Simulation summary

Hf2Ti3Nb3C4 (P3m1), neutral vacancy on the titanium sublattice (site 1 of 3), 48-site supercell, all Δμ = 0 relative to the elemental phases / PBEsol / formation energy: 4.72 eV
TiPt5P (P4/mmm), neutral vacancy on the titanium sublattice, 28-site supercell, all Δμ = 0 relative to the elemental phases / MACE-MPA-0 (machine-learned potential) / formation energy: 3.35 eV
In4Al3PAs6 (R3m), neutral In interstitial, 42-atom cell, from the pure elements / LDA (remark: doubtful: it includes the strain energy of another functional's geometry) / formation energy: 2.69 eV
Mn4CuAl5 (P4/mmm), neutral Al-on-Mn antisite (site 2 of 2), 40-atom cell, from the pure elements / r2SCAN / formation energy: 0.58 eV
V2Mn3CoSi2 (R3m), neutral antisite vanadium on the cobalt sublattice, 32-site supercell, all Δμ = 0 relative to the elemental phases / PET-OMat-S (machine-learned potential) / formation energy: 0.79 eV
Sc2S (P4/nmm), neutral vacancy on the scandium sublattice (5-fold site), supercell of 24 atoms, under sulfur-rich conditions / HSE06 (remark: doubtful: it includes the strain energy of another functional's geometry) / formation energy: -0.46 eV
CaRuPtSi2 (I-4m2), neutral antisite ruthenium on the platinum sublattice, 25-site supercell, all Δμ = 0 relative to the elemental phases / mBEEF (remark: doubtful: it includes the strain energy of another functional's geometry) / formation energy: 0.84 eV
Zn2Cr3GaSe8 (R-3m), neutral vacancy on the zinc sublattice, 28-site supercell, all Δμ = 0 relative to the elemental phases / LDA (remark: not the ground state; doubtful: it includes the strain energy of another functional's geometry) / formation energy: 2.07 eV
InPb2I5 (Fmmm), neutral antisite iodine on the lead sublattice (site 2 of 2), 32-site supercell, all Δμ = 0 relative to the elemental phases / PET-OMAD-S (machine-learned potential) (remark: doubtful: the cell's symmetry or starting geometry may have kept it from a lower structure) / formation energy: 2.42 eV
Ba2Ir3AgSn4 (P-4m2), neutral vacancy on the tin sublattice (site 3 of 3), 30-site supercell, all Δμ = 0 relative to the elemental phases / HSE06 (remark: doubtful: it includes the strain energy of another functional's geometry) / formation energy: 1.24 eV
CsKAgSb (P2_1/m), neutral vacancy on the antimony sublattice, 32-site supercell, all Δμ = 0 relative to the elemental phases / PBEsol (remark: doubtful) / formation energy: 2.72 eV
NpSbSe (P4/nmm), neutral nitrogen interstitial, 24-site supercell, all Δμ = 0 relative to the elemental phases / r2SCAN (remark: doubtful: it includes the strain energy of another functional's geometry) / formation energy: 0.30 eV
ZnIr2Sn2 (P-3m1), neutral carbon interstitial, 30-site supercell, all Δμ = 0 relative to the elemental phases / PET-OMat-S (machine-learned potential) / formation energy: 2.89 eV
alamosite (PbSiO3), neutral vacancy on the lead sublattice (site 3 of 3), 60-site supercell, all Δμ = 0 relative to the elemental phases / rSCAN (remark: doubtful: it includes the strain energy of another functional's geometry) / formation energy: 5.16 eV
Ti2RhPtCu2Al2 (P-4m2), neutral vacancy on the platinum sublattice, 32-site supercell, all Δμ = 0 relative to the elemental phases / PBEsol / formation energy: 3.18 eV
SrAg2SnS3Se (P1), neutral vacancy on the silver sublattice (site 2 of 2), 32-site supercell, all Δμ = 0 relative to the elemental phases / r²SCAN+D3(BJ)-ATM / formation energy: 0.31 eV